Calculated properties

At the HISS level, interstitial O near the interface of non-crystalline Al2O3 on β-Ga2O3(-201) (0.7 Å into the β-Ga2O3 from interface 1, bonded to 3 Ga at charge +1, bonded to 3 Ga at charge -2) (remark: one site in one model; the defect moves or rebonds away from this site; not converged with the cell's size; its depth differs with its charge; the same calculation in HSE06 missed its lab check) shows an effective U for charge state -1 of -1.38 eV.